Calculated properties

Task: estimate the DFT (PBEsol) result for a gold-for-iron substitution (12-fold site) in ε-Fe5Al8 (1 in 10).
Answer: substitutional energy 0.83 eV

Q: What does r2SCAN meta-GGA give for As substituting for Si in Sc3SiC (space group Pm-3m) (1 in 7)?
A: The electronic DOS in a window of about ±0.4 eV centered on the Fermi energy is 0.454 states/eV per atom.

Q: What does MACE-MPA-0 (machine-learned potential) give for In substituting for Zn (site 4 of 4) in HgZn2Se3 (space group P3m1) (1 in 12)?
A: The substitutional energy is 0.50 eV.

Q: What does DFT (PBEsol) give for a molybdenum substitutional (16-fold site) in niobium (Nb) (space group P63/mmc, No. 194) (1 in 36)?
A: The electronic DOS in a window of about ±0.4 eV centered on the Fermi energy is 0.828 states/eV per atom.